Simulation summary

With DFT (PBEsol), we obtain for Ti5MoAl2 [No. 115] a formation energy of -0.23 eV/atom. With DFT (r2SCAN), we obtain for Sc2ZrSnO6 [R3] a magnetic moment of 0.00 μB/atom. With r²SCAN+U, we obtain for Mn2VO5 [C2/c] a largest altermagnetic splitting of 0.27 eV, a mean altermagnetic splitting of 0.080 eV and a lead of the best altermagnetic order over the best other of 3.4 meV per magnetic atom. With r²SCAN+rVV10, we obtain for Ga2SiTe5 [P21] a volume of 31.6 Å³/atom. With diffusion Monte Carlo on cohesion (with LDA's fixed nodes), we obtain for BaCaBe4P4 [No. 65] a cohesive energy by diffusion Monte Carlo of 3.84 eV per atom. Calculations on Fe2GaB2 [I41/amd] with DFT (r2SCAN) yield a magnetic moment of 0.60 μB/atom. Calculations on BiMoS3 [No. 4] with r²SCAN+rVV10 yield a density of 5.87 g/cm³, an energy above competing phases of 86 meV/atom and a cohesive energy of 4.22 eV/atom. With DFT (r2SCAN), we obtain for the (301) surface of Pd2Se [Pnma] a surface energy of 0.56 J/m2.